Simulation summary

formula  space group  theory  result
Sc2InAlC (scandium indium aluminum carbide)  P4/mmm, No. 123  HSEsol  elastic stiffness coefficient c33 207.2 GPa; elastic stiffness coefficient c44 111.2 GPa; isotropic Poisson ratio (VRH) 0.186
Zr4RhGe  I422  PBEsol  elastic stiffness coefficient c33 161.9 GPa; elastic stiffness coefficient c44 46.74 GPa; isotropic Poisson ratio (VRH) 0.377; polycrystalline longitudinal sound velocity 4.847 km/s; transverse sound velocity v_t of the polycrystalline aggregate 2.152 km/s; Debye temperature Θ_D from the average sound velocity 269.9 K
V3W5  P4/mmm  PBEsol  elastic stiffness coefficient c33 470.3 GPa; elastic stiffness coefficient c44 85.48 GPa; isotropic Poisson ratio (VRH) 0.331; polycrystalline longitudinal sound velocity 5.230 km/s; transverse sound velocity v_t of the polycrystalline aggregate 2.630 km/s; Debye temperature Θ_D from the average sound velocity 359.4 K
BaMo3Te3 (barium molybdenum telluride)  P63/m, No. 176  PBEsol  elastic stiffness coefficient c33 195.4 GPa; elastic stiffness coefficient c44 41.80 GPa; isotropic Poisson ratio (VRH) 0.260; polycrystalline longitudinal sound velocity 3.611 km/s; transverse sound velocity v_t of the polycrystalline aggregate 2.057 km/s; Debye temperature Θ_D from the average sound velocity 232.6 K
Zr2Si  P-62m  r2SCAN  elastic stiffness coefficient c33 189.3 GPa; elastic stiffness coefficient c44 89.25 GPa; isotropic Poisson ratio (VRH) 0.255; polycrystalline longitudinal sound velocity 6.289 km/s; transverse sound velocity v_t of the polycrystalline aggregate 3.607 km/s; Debye temperature Θ_D from the average sound velocity 440.8 K
Mg4PtSi2  R-3m  PBEsol  elastic stiffness coefficient c33 165.0 GPa; elastic stiffness coefficient c44 32.57 GPa; isotropic Poisson ratio (VRH) 0.273; polycrystalline longitudinal sound velocity 5.227 km/s; transverse sound velocity v_t of the polycrystalline aggregate 2.923 km/s; Debye temperature Θ_D from the average sound velocity 356.6 K
Ti3MoC4  R-3m  PBEsol  elastic stiffness coefficient c33 534.1 GPa; elastic stiffness coefficient c44 220.0 GPa; isotropic Poisson ratio (VRH) 0.212; polycrystalline longitudinal sound velocity 9.730 km/s; transverse sound velocity v_t of the polycrystalline aggregate 5.880 km/s; Debye temperature Θ_D from the average sound velocity 900.4 K
ordered Sn0.0625Si0.4375Ge0.5  P3m1, No. 156  PBEsol  elastic stiffness coefficient c33 177.8 GPa; elastic stiffness coefficient c44 40.78 GPa; isotropic Poisson ratio (VRH) 0.230; empirical Vickers hardness estimate 7.584 GPa
Sc-Pd-Ga compound Sc4PdGa3  P4/mmm, No. 123  PBEsol  elastic stiffness coefficient c33 110.8 GPa; elastic stiffness coefficient c44 65.63 GPa; isotropic Poisson ratio (VRH) 0.322; polycrystalline longitudinal sound velocity 5.004 km/s; transverse sound velocity v_t of the polycrystalline aggregate 2.563 km/s; Debye temperature Θ_D from the average sound velocity 326.4 K
Y-Zn-Al compound Y4Zn3Al  R-3m, No. 166  PBEsol  elastic stiffness coefficient c33 141.4 GPa; elastic stiffness coefficient c44 34.80 GPa; isotropic Poisson ratio (VRH) 0.258
Nb-W-Mo compound NbW3Mo2  P4/mmm, No. 123  PBEsol  elastic stiffness coefficient c33 501.0 GPa; elastic stiffness coefficient c44 113.6 GPa; isotropic Poisson ratio (VRH) 0.299; polycrystalline longitudinal sound velocity 5.601 km/s; transverse sound velocity v_t of the polycrystalline aggregate 2.999 km/s; Debye temperature Θ_D from the average sound velocity 397.3 K
Ca-Pd-In compound Ca2PdIn8  P4/mmm, No. 123  HSE03  elastic stiffness coefficient c33 72.02 GPa; elastic stiffness coefficient c44 26.56 GPa; isotropic Poisson ratio (VRH) 0.293